Simulation summary

According to PBEsol, the band of the bend of OH bonded to Si (mixed with the Si-O stretch of OH bonded to Si; motion of the slab's own bonds; 2 modes per cell) at the reacting site before the step O-H* + Mo(NMe2)4 → O-Mo(NMe2)3* + HNMe2 on OH-terminated α-cristobalite SiO₂(101) with 4.9 single Si-OH groups per nm² (simulation cell of 1.6 nm²) (remark: not checked against measurements) has an IR intensity per cell from the dynamic dipole normal to the surface of 17 km/mol.

At the rev-vdW-DF2 level, the band of the antisymmetric deformation of GeH3 bonded to Ge (2 modes per cell) at the reacting site after the step Ge2H6(g) → Ge2H5* + H* (at the two atoms of one dimer (bare Si and bare Si)) on otherwise H-terminated Si(001)-2×1 (simulation cell of 2.4 nm²) (remark: not checked against measurements; the product may have lower forms) shows an IR intensity per cell from the dynamic dipole normal to the surface of 19 km/mol.